DFT results

- BaSrZr2O6 (space group I-42m): PBEsol calculated smallest direct gap 3.522 eV
- monoclinic Ti2GeSiO8 (space group C2/m): r²SCAN mean electron effective mass 0.74 electron masses
- tetragonal Au3Li (space group I4/mmm): PBEsol density of states within about 0.2 eV of the Fermi level 0.225 states/eV per atom, mean Fermi velocity 11.04 10⁵ m/s
- GaSbP2 (space group P-4m2), on the lattice of GaAlP2: PBEsol (remark: without LO-TO splitting) highest zone-center phonon frequency 411 cm⁻¹